According to RPBE on r2SCAN geometries, the recoil ejection of AlF from the surface of fluorinated α-Al2O3(0001), with 15.3 bridging F per nm², then modified (O replaced by 2 F: 4.4 per nm²) (kick along the outward normal to the group AlF as a whole with ligands that it shared with its neighbours, which has 5 Al-F and 1 F-Al bonds to the surface and whose Al lies 1.17 Å below the highest atom, 1.37 nm² cell at 0 K) (remark: not checked against measurements) has a frozen-fragment dissociation energy for loss of neutral AlF of 12.63 eV.
According to r2SCAN meta-GGA, the recoil ejection of ZnCl from the surface of initially bare wurtzite ZnO(10-10), then modified (O replaced by 2 Cl: 0.7 per nm²) (kick along the outward normal to the group ZnCl as a whole with ligands that it shared with its neighbours, which has 2 Zn-O, 1 Zn-Cl and 1 Cl-Zn bonds to the surface and whose Zn lies 1.71 Å below the highest atom, 1.34 nm² cell at 0 K) (remark: not checked against measurements) has a frozen-fragment dissociation energy for loss of neutral ZnCl of 5.95 eV.
At the r2SCAN+rVV10 on r2SCAN geometries level, the recoil ejection of HfCl from the surface of a-HfO$_2$ carrying 6.7 OH nm⁻², 5.0 nm⁻² of which were then replaced by Cl (kick along the outward normal to the group HfCl as a whole, which has 3 Hf-O and 2 Hf-Cl bonds to the surface and whose Hf lies 2.36 Å below the highest atom, 1.19 nm² cell at 0 K) (remark: not checked against measurements; a learned potential made the glass) shows a frozen-fragment dissociation energy for loss of neutral HfCl of 19.23 eV.
At the r2SCAN+rVV10 on r2SCAN geometries level, the recoil ejection of Ta from the surface of bare cubic TaN(100) (kick along the outward normal to the Ta atom, which has 5 Ta-N bonds to the surface and lies 0.35 Å below the highest atom, 0.77 nm² cell at 0 K) (remark: not checked against measurements; r2SCAN probably overstates the slab's magnetism) shows a neutral Ta removal energy at frozen geometry of 9.72 eV.
According to r2SCAN meta-GGA, the recoil ejection of MoF from the surface of clean Mo(100) surface after addition of 1.3 F/nm² (kick along the outward normal to the group MoF as a whole with ligands that it shared with its neighbours, which has 9 Mo-Mo and 1 F-Mo bonds to the surface and whose Mo lies 1.69 Å below the highest atom, 0.79 nm² cell at 0 K) (remark: this method missed its lab check on differences between elements' cohesive energies) has a frozen-fragment dissociation energy for loss of neutral MoF of 7.52 eV.
At the PBEsol on r2SCAN geometries level, the recoil ejection of Ti from the surface of TiC(100) surface without adsorbates (kick along the outward normal to the Ti atom, which has 5 Ti-C bonds to the surface and lies 0.10 Å below the highest atom, 0.75 nm² cell at 0 K) (remark: not checked against measurements; the free atom's calculated spin isn't the real one's) shows a neutral Ti removal energy at frozen geometry of 14.34 eV.
According to RPBE on r2SCAN geometries, the recoil ejection of TiH from the surface of initially bare TiN(100), then modified (added H: 5.6 per nm²) (kick along the outward normal to the group TiH as a whole, which has 4 Ti-N and 1 Ti-H bonds to the surface and whose Ti lies 2.19 Å below the highest atom, 0.71 nm² cell at 0 K) (remark: not checked against measurements) has a frozen-fragment dissociation energy for loss of neutral TiH of 7.16 eV.
According to PBEsol on r2SCAN geometries, the recoil ejection of Cl from the surface of clean Al(110) surface after addition of 1.1 Cl/nm² (kick along the outward normal to the Cl atom, which has 1 Cl-Al bond to the surface and is outermost, 0.90 nm² cell at 0 K) (remark: the same calculation in r2SCAN missed its lab check on differences between elements' cohesive energies) has a neutral Cl removal energy at frozen geometry of 3.97 eV.
According to HSE06 on r2SCAN geometries, the recoil ejection of Si(OH) from the surface of α-quartz SiO2(10-10) with 7.6 vicinal silanols per nm² (kick along the outward normal to the group Si(OH) as a whole, which has 3 Si-O bonds to the surface and whose Si lies 1.35 Å below the highest atom, 1.31 nm² cell at 0 K) (remark: not checked against measurements) has a frozen-fragment dissociation energy for loss of neutral Si(OH) of 16.29 eV.
According to RPBE on r2SCAN geometries, the recoil ejection of I from the surface of Si(111) with an on-top H monolayer (one per top Si) in which I replaces H at an areal density of 2.6 nm⁻² (kick along the outward normal to the I atom, which has 1 I-Si bond to the surface and is outermost, 1.15 nm² cell at 0 K) (remark: the same calculation in r2SCAN missed its lab check on differences between elements' cohesive energies) has a neutral I removal energy at frozen geometry of 2.76 eV.
According to r2SCAN meta-GGA, the recoil ejection of Cu from the surface of clean Cu(100) surface after addition of 3.9 Cl/nm² (kick along the outward normal to the Cu atom, which has 8 Cu-Cu and 1 Cu-Cl bonds to the surface and lies 1.69 Å below the highest atom, 1.01 nm² cell at 0 K) (remark: this method missed its lab check on differences between elements' cohesive energies) has a neutral Cu removal energy at frozen geometry of 4.38 eV.
At the PBEsol on r2SCAN geometries level, the recoil ejection of GeF2 from the surface of clean Ge(100)-p(2×2) buckled-dimer surface after addition of 6.3 HF per nm² (kick along the outward normal to the group GeF2 as a whole, which has 2 Ge-Ge bonds to the surface and whose Ge lies 3.38 Å below the highest atom, 1.28 nm² cell at 0 K) (remark: the same calculation in r2SCAN missed its lab check on differences between elements' cohesive energies) shows a frozen-fragment dissociation energy for loss of neutral GeF$_2$ of 2.61 eV.
At the r2SCAN meta-GGA level, the recoil ejection of SiCl from the surface of β-Si3N4(0001) with 6.0 NH2 and 6.0 NH per nm², then modified (NH2 replaced by Cl: 0.7 per nm²) (kick along the outward normal to the group SiCl as a whole, which has 3 Si-N bonds to the surface and whose Si lies 2.30 Å below the highest atom, 1.50 nm² cell at 0 K) (remark: not checked against measurements) shows a frozen-fragment dissociation energy for loss of neutral SiCl of 12.78 eV.
At the HSE06 on r2SCAN geometries level, the recoil ejection of Br from the surface of reconstructed amorphous InGaZnO$_4$ with OH, then OH replaced by Br at 1.7 per nm² (kick along the outward normal to the Br atom, which has 1 Br-Ga bond to the surface and lies 0.85 Å below the highest atom, 1.16 nm² cell at 0 K) (remark: not checked against measurements; a learned potential made the glass) shows a neutral Br removal energy at frozen geometry of 3.94 eV.
According to RPBE on r2SCAN geometries, the recoil ejection of F from the surface of fluorinated (-111) surface of monoclinic ZrO$_2$ with 18.0 fluorine atoms per square nanometer (kick along the outward normal to the F atom, which has 1 F-Zr bond to the surface and is outermost, 1.33 nm² cell at 0 K) (remark: not checked against measurements) has a neutral F removal energy at frozen geometry of 6.31 eV.
At the r2SCAN meta-GGA level, the recoil ejection of O from the surface of fluorinated anatase TiO2(101), with 5.2 terminal F and 5.2 bridging F per nm² (kick along the outward normal to the O atom, which has 3 O-Ti bonds to the surface and lies 1.99 Å below the highest atom, 1.16 nm² cell at 0 K) (remark: not checked against measurements) shows a neutral O removal energy at frozen geometry of 8.56 eV.